First-principles data

| crystal | system | functional | total IAO charge of the explicit outer hydration shell [e] |
|---|---|---|---|
| [WOF(OH)3]- in aqueous media | trigonal-bipyramidal coordination, one unpaired electron | ωB97M-V/SMD//B3LYP-D4 with 12 explicit outer waters | -0.28 |